{"compound": "C6H16F6N2OTi", "space_group": "#2", "method": "r2SCAN+rVV10", "electrons per atom (filled shells, N 2p)": 3.5, "band centre from the valence band top (filled shells, N 2p) [eV]": -5.97, "electrons per atom (filled shells, H 1s)": 0.6, "band centre from the valence band top (filled shells, H 1s) [eV]": -4.47, "electrons per atom (filled shells, Ti 3d)": 1.7, "band centre from the valence band top (filled shells, Ti 3d) [eV]": -3.07}
{"compound": "Na3MoF6", "space_group": "#14", "method": "r2SCAN+U", "magnetisation [T]": 0.27}
{"compound": "La2FeGa3", "space_group": "#194", "method": "r2SCAN", "nearest neighbours (Fe–Ga) [Å]": 2.66, "nearest neighbours (La–Ga) [Å]": 3.18}
{"compound": "Sr2Ir3AuGe4", "space_group": "#115", "method": "r2SCAN", "formation energy [eV per atom]": -0.6}
{"compound": "TlInHfF6", "space_group": "#102", "method": "r2SCAN", "theoretical least direct gap with spin-orbit coupling [eV]": 3.61}
{"compound": "K3Ca2PaSe6", "space_group": "#12", "method": "HSE06", "theoretical least direct gap [eV]": 3.08, "theoretical band gap with spin-orbit coupling [eV]": 2.91, "theoretical least direct gap with spin-orbit coupling [eV]": 2.94}
{"compound": "LiPuBr6", "space_group": "#12", "method": "r2SCAN+rVV10", "sizes of spin moments (with spin-orbit coupling, Pu) [μB]": 3.24}
{"compound": "La2AuAlTe5", "space_group": "#36", "method": "r2SCAN+rVV10 shifted to the HSE06 gap", "refractive index at long wavelengths": 3.38, "electronic permittivity": 11.5, "refractive index at 589 nm": 4.12, "birefringence at long wavelengths": 0.102, "birefringence at 589 nm": 0.364, "onset of direct absorption at 1 per μm [eV]": 1.23}
{"compound": "Ta5VSn2", "space_group": "#115", "method": "r2SCAN", "mean Bader charge (Ta) [e]": 0.25, "mean Bader charge (V) [e]": 0.60, "mean Bader charge (Sn) [e]": -0.92}
{"compound": "Ca2Zn2Sb3", "space_group": "#12", "method": "r2SCAN+rVV10", "electrons per atom (filled shells, Zn 3d)": 10, "band centre from the valence band top (filled shells, Zn 3d) [eV]": -7.81, "electrons per atom (filled shells, Sb 5s)": 1.8, "band centre from the valence band top (filled shells, Sb 5s) [eV]": -9.68, "electrons per atom (filled shells, Sb 5p)": 4.6, "band centre from the valence band top (filled shells, Sb 5p) [eV]": -2.76}
{"compound": "Pd6Sb2As", "space_group": "#189", "method": "r2SCAN", "states at Fermi level with spin-orbit coupling [per eV per atom]": 0.62}
{"compound": "Sr2ScAu3Sn4", "space_group": "P-4m2", "method": "r2SCAN", "mean Bader basin volume (Sr) [Å³]": 20.3, "mean Bader basin volume (Sc) [Å³]": 13.0, "mean Bader basin volume (Au) [Å³]": 29.8, "mean Bader basin volume (Sn) [Å³]": 28.2}